At the HSE06 level, Ca_Al-F_O in α-aluminium oxide (charge +1, spin 1/2, about C1 symmetry, nucleus: O with 4 Al at 1.87 to 2.17 Å and 1 O at 2.12 Å, with the most spin) shows a ¹⁷O principal hyperfine coupling constant (smallest in magnitude) of 20.3 MHz, an oxygen-17 hyperfine interaction tensor eigenvalue with the middle absolute value of 20.5 MHz, a principal component of A(¹⁷O) with the largest absolute value of -221 MHz and a core-polarization contribution to the ¹⁷O isotropic hyperfine coupling constant of 67.7 MHz.